First-principles data

formula & symmetry & experimental value & theory & result \\
\hline
AlCuI$_{4}$ & P$\bar{4}$2c, #112 & - & HSE06 & calculated direct band gap 3.78 eV; calculated band gap with SOC 3.53 eV \\
V$_{7}$ScO$_{19}$ & P6$_{3}$mc, #186 & - & r2SCAN & calculated direct band gap 3.08 eV \\
GaRbSe$_{3}$ & Cc, #9 & - & HSE06 & calculated direct band gap 2.67 eV \\
SiC & P6$_{3}$, #173 & SiC (cubic, F-43m): smallest direct gap 6.0 eV (300 K) & r2SCAN & calculated direct band gap 3.38 eV \\
Y$_{4}$N$_{2}$Po$_{3}$ & C2/m, #12 & - & HSE06 & calculated direct band gap 1.22 eV; calculated band gap with SOC 0.24 eV \\
ScZnCsSeS$_{2}$ & Cmc2$_{1}$, #36 & - & HSE06 & calculated direct band gap 3.02 eV; mass density 4.05 g/cm3; energy above the lowest-energy combination of other phases 9 meV atom⁻¹ \\
HgSiI$_{2}$ & Pmma, #51 & - & HSE06+D3 & calculated direct band gap 1.81 eV; calculated band gap with SOC 1.74 eV; mass density 5.10 g/cm3; energy above the lowest-energy combination of other phases 147 meV atom⁻¹ \\
C$_{3}$H$_{10}$PO$_{3}$N & P2$_{1}$, #4 & - & HSE06 & calculated direct band gap 7.47 eV \\
BiYTe$_{3}$ & R$\bar{3}$, #148 & - & HSE06 & calculated direct band gap 1.56 eV; calculated band gap with SOC 0.71 eV \\
Na3Lu4YAg2O10 & P-3m1 & - & HSE06 & calculated direct band gap 4.42 eV \\
Ca$_{2}$Sr$_{3}$Ba$_{3}$Na$_{2}$B$_{6}$N$_{12}$ & R$\bar{3}$m, #166 & - & HSE06 & calculated direct band gap 3.16 eV; calculated band gap with SOC 3.13 eV; mass density 3.93 g/cm3; energy above the lowest-energy combination of other phases 10 meV atom⁻¹ \\
InBa$_{2}$SbO$_{6}$ & Fm$\bar{3}$m, #225 & - & HSE06 & calculated direct band gap 2.59 eV \\